Q: What does PET-OMat-S (machine-learned potential) give for PbCdS2 (No. 8) (-2.25% uniaxial strain along [001])?
A: The atomic volume is 23.7 Å³/atom.

Task: estimate the DFT-PBE result for Ca3Fe4Ga4 (No. 217).
Answer: atomic volume 19.3 Å³/atom